DFT results

Task: estimate the PBEsol ΔSCF on r2SCAN+rVV10 geometries result for a surface W atom (bonded to 10 W, and to C and Co of the adsorbate; level with the adsorbate-free surface's top heavy atom) beside the adsorbed product of the step Co(C5H5)(CO)* → Co(C5H5)* + CO* (earlier: CoCp(CO)2 dissociates at its bond to CO) on clean W(110) (coverage 0.88 per nm²) (remark: its lab check passed, but had no case like this; the product may have lower forms).
Answer: W 4f7/2 binding energy (referenced to the Fermi level, calibrated to one measured line) 31.31 eV and W 4f7/2 BE shift from the substrate signal -0.08 eV

Task: estimate the HSE06 ΔSCF on r2SCAN+rVV10 geometries result for a W atom (bonded to 6 C) of intact adsorbed W(CO)6 on fluorinated (-111) face of monoclinic-phase HfO2 carrying 18.3 fluorine atoms per square nanometer (coverage 0.76 per nm²) (remark: its lab check passed, but had no case like this; the surface is metastable, as it has a lower form; its calibration, in a metal, may not carry over; a bond of the surface opens; less sure for a transition metal in a compound).
Answer: W 4f7/2 binding energy (referenced to the vacuum level of the adsorbate-free surface, calibrated to one measured line) 37.74 eV

Task: estimate the r2SCAN ΔSCF result for a W atom (bonded to 1 O at 2.17 Å and 10 W at 2.71 to 3.22 Å; bonded to the added O; 2.2 Å into the electrode from the electrode's outer plane) at interstitial O (2.5 Å into the electrode from the electrode's outer plane) in a stack of monoclinic HfO2(010) with tungsten(110) top and bottom electrodes (remark: atoms' shifts narrowly missed their lab check; one small model of the interface).
Answer: W 4f7/2 BE (vs. E_F, calibrated to one measured line) 31.40 eV and W 4f XPS chemical shift from the mean line of the electrode interior in the defect-free stack 0.37 eV

Task: estimate the r2SCAN ΔSCF result for a W atom (bonded to 1 H at 1.76 Å and 10 W at 2.62 to 3.21 Å; bonded to the added H; in the electrode's outer plane) at H on O's site (1.5 Å into the amorphous Al2O3 from the electrode's outer plane) in a stack of amorphous Al2O3 film with W(110) top and bottom electrodes and 6.2 × 10¹⁴ cm⁻² of extra oxygen (remark: atoms' shifts narrowly missed their lab check; one small model of the interface; the stack has a lower, rebuilt form; includes a wider rearrangement of the stack; atoms move off their sites).
Answer: W 4f7/2 BE (vs. E_F, calibrated to one measured line) 30.50 eV and W 4f XPS chemical shift from the mean line of the electrode interior in the defect-free stack -0.62 eV

Task: estimate the RPBE ΔSCF on r2SCAN+rVV10 geometries result for a W atom (in Cl4W; bonded to 4 Cl, and to 2 Si and 2 Ti of the surface) of reacted WCl5 (split into Cl4W (on Si and Ti) and Cl (on Ti)) on clean (001) face of TiSi2 in the C54 structure (coverage 0.64 per nm²) (remark: its lab check passed, but had no case like this; the thin slab distorts; the surface is metastable, as it has a lower form; its calibration, in a metal, may not carry over; other products may be lower; about the mean of a spin-split line; less sure for a transition metal in a compound).
Answer: W 4f7/2 binding energy (referenced to the Fermi level, calibrated to one measured line) 31.64 eV

Q: What does PBEsol ΔSCF on r2SCAN+rVV10 geometries give for a W atom (in Cl4W; bonded to 4 Cl, and to 4 Co of the surface) of the adsorbed product of the step WCl5 → WCl4* + Cl* on clean Co(0001) (coverage 1.19 per nm²) (remark: its lab check passed, but had no case like this; the program warned about the relaxation's electronic state; its calibration, in a metal, may not carry over; the product may have lower forms; about the mean of a spin-split line; less sure for a transition metal in a compound)?
A: The W 4f7/2 binding energy (referenced to the Fermi level, calibrated to one measured line) is 32.29 eV.

Task: estimate the r2SCAN ΔSCF on r2SCAN+rVV10 geometries result for a W atom (bonded to 5 Cl, and to N and 2 Ta of the surface) of intact adsorbed WCl5 on bare cubic TaN(100), distorted (coverage 0.65 per nm²) (remark: its lab check passed, but had no case like this; the thin slab distorts; the surface is metastable, as it has a lower form; the slab is probably too thin, so it may be 0.4 eV off; its calibration, in a metal, may not carry over; less sure for a transition metal in a compound).
Answer: W 4f7/2 binding energy (referenced to the Fermi level, calibrated to one measured line) 31.98 eV